DFT results

MACE-MPA-0 (machine-learned potential) predicts that K₂Mn₂STeSe (space group Cm, monoclinic) has a lowest zone-centre optic mode frequency (negative when imaginary) of 39.21 cm⁻¹.

PBEsol gives Ba₃Al₂In₄ (space group C2/m, monoclinic) a lowest zone-centre optic mode frequency (negative when imaginary) of 32.92 cm⁻¹.

LDA predicts that CsNaPdSi2 (space group P-6m2) has a lowest zone-centre optic mode frequency (negative when imaginary) of 39.42 cm⁻¹.

PBEsol gives Ni₂CuIn (space group P4/mmm, tetragonal) a lowest zone-centre optic mode frequency (negative when imaginary) of 125.4 cm⁻¹.

HSE06+D3(BJ) gives C₆H₂F₄ (space group P2₁/c, monoclinic) (at p = 2 GPa) a lowest zone-centre optic mode frequency (negative when imaginary) of 40.70 cm⁻¹.

PET-OMat-S (machine-learned potential) predicts that TiNi₂Zn (space group P4/mmm, tetragonal) has a lowest zone-centre optic mode frequency (negative when imaginary) of 156.2 cm⁻¹.

PET-OMat-S (machine-learned potential) gives GaAl₄As₄Sb (space group I4̄m2, tetragonal) a lowest zone-centre optic mode frequency (negative when imaginary) of 57.36 cm⁻¹.

PET-OMAD-S (machine-learned potential) predicts that MgNbCu₄ (space group F4̄3m, cubic) has a lowest zone-centre optic mode frequency (negative when imaginary) of 85.41 cm⁻¹.